Computed values

At the vdW-DF2 level, a (100) slab of monoclinic titanium rhodium silicide Ti2RhSi2 (C2/m) (film 8.6 angstroms in thickness) shows an average DOS within approximately ±0.2 eV of the Fermi level of 0.934 states/eV per atom.
According to DFT-HSE06, chromium substituting for zinc in trirutile zinc tantalate (1 out of 4) (remark: doubtful: it includes the strain energy of another functional's geometry) has a substitutional energy of -0.48 eV.
At the HSE03 level, a (100) slab of monoclinic Ca-Mg-Al compound Ca3Mg2Al7 (C2/m) (film 9.2 angstroms in thickness) (remark: doubtful: it includes the strain energy of another functional's geometry) shows an E_surf of 0.85 J m-2.
According to DFT-HSE06, a (110) slab of monoclinic cobalt indium oxide Co3In2O8 (C2/m) (film 9.9 angstroms in thickness) has a magnetization M of 0.23 Bohr magnetons per atom.